DFT results

Within hybrid DFT (HSE06), a H interstitial defect (H_{i}) in baddeleyite (zirconia) (total spin moment of 1 μB in the 0 charge state and 0 μB in the -1 charge state, with a metastable structure in the 0 charge state) (remark: one charge is never the lowest (negative U); such energies were too low in their lab check) is found to have a vertical emission energy if radiative (electron capture at charge 0) of 0.79 eV and a vertical photoionization energy (electron release from charge -1) of 4.30 eV.

A Pb dopant on a Hf site (PbHf) in monoclinic hafnium oxide (P21/c) (total spin moment of 0 μB in the 0 charge state and 1 μB in the -1 charge state) was studied in HISS (remark: one charge is never the lowest (negative U); such values missed their lab check), where its vertical emission energy if radiative (electron capture at charge 0) equals 1.22 eV and its vertical photoionization energy (electron release from charge -1) equals 3.84 eV.

Within HISS, a Ge–vacancy defect pair (GeSi–VN) in beta-silicon nitride (on N bonded to 3 Si at 1.74 Å on average, magnetization 0 μB per cell at charge +1 and 1 μB per cell at charge 0, not the lowest-energy form at charge 0) (remark: such values missed their lab check) is found to have a vertical emission energy if radiative (electron capture at charge +1) of 1.69 eV, a vertical photoionization energy (electron release from charge 0) of 3.49 eV, a vertical emission energy if radiative (hole capture at charge 0) of 3.13 eV and a vertical photoionization energy (hole release from charge +1) of 4.93 eV.

An Y interstitial defect (Y_{i}) in diamond cubic silicon (Fd-3m) (total spin moment of 0 μB in the +3 charge state and 1 μB in the +2 charge state) was studied in DFT (r2SCAN) (remark: such energies were too low in their lab check), where its vertical emission energy if radiative (electron capture at charge +3) equals 0.71 eV and its vertical photoionization energy (hole release from charge +3) equals 0.06 eV.

A Pd dopant on a Si site (PdSi) in alpha-quartz silica (P3221) (total spin moment of 1 μB in the +1 charge state and 2 μB in the 0 charge state) was studied in hybrid DFT (HSE06) (remark: the spin is unsure; a lower state was found; such energies were too low in their lab check), where its vertical emission energy if radiative (electron capture at charge +1) equals 5.77 eV and its vertical photoionization energy (hole release from charge +1) equals 2.05 eV.

A B dopant on a Si site (BSi) in 4H-silicon carbide (Si(h) site, total magnetization 1 μ_B (q = 0) and 0 μ_B (q = -1)) was studied in hybrid DFT (HSE06) (remark: such energies were too low in their lab check), where its vertical emission energy if radiative (electron capture at charge 0) equals 1.66 eV, its vertical photoionization energy (electron release from charge -1) equals 3.07 eV, its vertical emission energy if radiative (hole capture at charge -1) equals 0.07 eV and its vertical photoionization energy (hole release from charge 0) equals 1.48 eV.

A Ga vacancy (VGa) in β-gallium oxide (on Ga bonded to 4 O at 1.84 Å on average, magnetization 2 μB per cell at charge -1 and 1 μB per cell at charge -2, not the lowest-energy form at charge -1) was studied in DD-r²SCAN (remark: one charge is never the lowest (negative U); the host also self-traps holes; such values missed their lab check), where its vertical emission energy if radiative (hole capture at charge -2) equals 0.97 eV and its vertical photoionization energy (hole release from charge -1) equals 3.78 eV.